With PBEsol on HSE06 geometries, we obtain for an interstitial H atom adjacent to a C atom occupying an Al lattice site (H_{i}–C_{Al}) in α-Al2O3 in R-3c (charge -1, spin 1/2, about C1 symmetry, nucleus: Al with 6 O at 1.84 to 2.13 Å, 3.08 Å from the atom with the most spin) (remark: this charge is never the stable one) a quadrupole coupling eQVzz/h of ²⁷Al of 4.99 MHz and a net spin on the atom (in its Voronoi cell) of 0.006 electrons.
Calculations on N on Al's site in wurtzite AlN in P63mc (charge -2, spin 1, about Cs symmetry, nucleus: Al with 4 N at 1.81 to 1.96 Å, 2.41 Å from the atom with the most spin) with PBEsol on HSE06 geometries yield a quadrupole coupling eQVzz/h of ²⁷Al of -10.1 MHz and a net spin on the atom (in its Voronoi cell) of 0.018 electrons.